DFT results

The N primary knock-on atom (PKA) in boron nitride (BN) (F-43m) (bonded to 4 B, 184-atom cell at 0 K, kicked along [0.32 -0.48 1], 26° from pointing at a bonded neighbour, on a line that passes 0.6 Å from the N atom 4.4 Å ahead, one trajectory after a recoil of 56.3 eV) was studied in r2SCAN molecular dynamics, where its number of vacant B sites left equals 0.00, its number of vacant N sites left equals 1, its number of atoms left out of place (interstitial, shifted or on another element's site) equals 2, its number of atoms that took a like atom's site equals 0.00 and its final distance of the struck atom from its site equals 3.0 Å.